Computed values

InGa4P2Sb3 [R3m, no. 160], neutral vacant antimony site (Va_Sb) (site 1 of 3), 30-atom host supercell | HSE06 | density of states within about 0.4 eV of the Fermi level: 0.147 states/eV per atom